First-principles data

Compound  System  Method  Remark  Result
Cl solute at the Σ17 (530)[001] symmetrical tilt GB in bcc Mo  A = 0.87 nm² per solute  DFT (PBEsol)  the same calculation in r2SCAN missed its lab check  segregation energy at the most stable site, relative to a substitutional site in bulk Mo (negative = favorable segregation) -1.70 eV
amorphous fluorinated silicon oxide (SiOF) with 7 at.% fluorine (simulation cell Si36F8O68)  reaction Si-F + HBr → Si-Br + HF of one molecule with one Si-F bond, attack at Si bearing 1 F and 3 O, leaving F attached to 1 Si, at one 1.58 Å bond selected for a low-energy TS  PBE0-D3(BJ) on r2SCAN+rVV10 geometries  barely checked against measurements; the glass is a bond-switching model; probably about 0.2 eV too low, to judge by coupled cluster on molecules  ETS (vs. free gas + empty glass) 1.43 eV; activation energy Ea from the lowest-energy pre-reaction state at the bond 1.89 eV